Simulation summary

Q: What does DFT-LDA give for rhombohedral ZrTaC$_{2}$ [R-3m]?
A: The DOS within ~0.2 eV of E$_{F}$ is 0.284 states/eV per atom and the mean Fermi speed is 7.178 10⁵ m/s.

Q: What does DFT (PBE) give for orthorhombic CoRu [Cmmm] (at a pressure of 6 GPa)?
A: The DOS within ~0.2 eV of E$_{F}$ is 1.536 states/eV per atom, the mean Fermi speed is 3.436 10⁵ m/s, the spin polarisation of the electronic states near the Fermi level is -17.13 % and the maximum spin magnetic moment on a single atom is 1.561 μB.

Q: What does DFT (PBE) give for TaNbP2 [P3m1] (remark: doubtful)?
A: The DOS within ~0.2 eV of E$_{F}$ is 0.419 states/eV per atom.

Task: estimate the DFT-LDA result for Ca2TiSnO6 [P4/mmm].
Answer: calculated smallest valence-to-conduction band gap at the same k-point 2.465 eV

Q: What does HSE06@PBE give for orthorhombic InGa$_{2}$N$_{3}$ [Imm2]?
A: The calculated smallest valence-to-conduction band gap at the same k-point is 1.616 eV.

Q: What does DFT (PBE) give for Ca2PI [R-3m] (+2.4% uniaxial strain along [11-20], other dimensions held)?
A: The static relative permittivity is 13.9.

Task: estimate the CHGNet 0.3.0 (machine-learned potential) result for orthorhombic Pb$_{2}$ZrHfO$_{6}$ [Pmm2] ([001] axis strained uniaxially by +1.6%).
Answer: volume 15.0 Å^3/atom

Q: What does PBE+U give for TlCrO2F2 [P21/m]?
A: The calculated E$_{g}$ sampled on the k-grid (possibly larger than the full-zone gap, set to 0 when less than 0.1 eV) is 1.25 eV.

Task: estimate the DFT (r2SCAN) result for cubic PtInTl [F-43m] (lattice parameters set to PtInAl values).
Answer: DOS within ~0.2 eV of E$_{F}$ 0.325 states/eV per atom and mean Fermi speed 12.77 10⁵ m/s

Task: estimate the PET-OMat-S (machine-learned potential) result for Ni3Si [Pm-3m] (-1% biaxial strain in the (001) plane).
Answer: lowest zone-center optical phonon frequency (negative if imaginary) 190.6 cm⁻¹

Task: estimate the Tersoff (force field) result for orthorhombic SiGe [Pmm2] ((001)-plane biaxial strain: +0.8%).
Answer: lowest zone-center optical phonon frequency (negative if imaginary) 125.6 cm⁻¹

Task: estimate the HSE06@PBE result for zinc-blende AlP [F-43m] (on the lattice of GaP).
Answer: calculated smallest valence-to-conduction band gap at the same k-point 3.988 eV
Experiment gives unstrained AlP (F-43m) a smallest direct gap of 3.6 eV (298 K).

Task: estimate the DFT (PBE) result for L12 MnPt$_{3}$ [Pm-3m].
Answer: DOS within ~0.2 eV of E$_{F}$ 0.826 states/eV per atom, mean Fermi speed 3.837 10⁵ m/s, spin polarisation of the electronic states near the Fermi level 23.14 % and maximum spin magnetic moment on a single atom 3.679 μB
Experimentally, MnPt3 (Pm-3m) has an ordered moment of 3.6 μB (for Mn).

Task: estimate the DFT (PBE) result for TiNbN2 [P4/mmm] (on the lattice of HfTiN2).
Answer: mean nearest-neighbour distance 2.166 Å and average of the 6 shortest interatomic distances from the Nb site 2.226 Å

Q: What does GLLB-SC give for trigonal In$_{2}$SeS [P-3m1] ((0001)-plane biaxial strain: +1%)?
A: The harmonic mean of the directional hole effective masses is 0.243 m_e.

Task: estimate the rSCAN result for cubic CuI [Fm-3m].
Answer: calculated E$_{g}$ 0.20 eV
In experiments on CuI (F-43m), the band gap is 3.0 eV (approximate).